Computed values

r2SCAN predicts that a Pt–Sb defect pair (Pt(Si)–Sb(Si)) in diamond cubic Si (space group Fd-3m, #227) (q = -1) (remark: such values missed their lab check; the ground state's spin is unsure; one k-point can split like atoms by about 0.3 eV; the frozen core may make Si's shifts 10 to 20% too large) has an initial-state Si 2p binding-energy shift from the perfect crystal (mean over 2 atoms 2.9 Å from the defect's centre) of -0.31 eV, an initial-state Si 2p binding-energy shift from the perfect crystal (one atom 3.0 Å from the defect's centre) of -1.00 eV, an initial-state Si 2p binding-energy shift from the perfect crystal (one atom 3.2 Å from the defect's centre, the lower in value of 2 sorts there) of -0.14 eV, an initial-state Si 2p binding-energy shift from the perfect crystal (mean over 2 atoms 3.2 Å from the defect's centre, the higher in value of 2 sorts there) of -0.07 eV, an initial-state Si 2p binding-energy shift from the perfect crystal (mean over 2 atoms 3.9 Å from the defect's centre) of -0.15 eV and an initial-state Si 2p binding-energy shift from the perfect crystal (mean over 2 atoms 4.0 Å from the defect's centre, the lower in value of 2 sorts there) of -0.39 eV. HSE06 predicts that an N vacancy near the SiO2/Al0.25Ga0.75N interface, polar faces of Al0.25Ga0.75N (site in Al0.25Ga0.75N, distance to interface 1 = 1.3 Å, Al0.25Ga0.75N(0001) metal face next to SiO2) (remark: one site in one model; shallow levels aren't counted; the defect moves or rebonds away from this site) has a stable charge with the Fermi level at the VBM of Al0.25Ga0.75N of 3 e.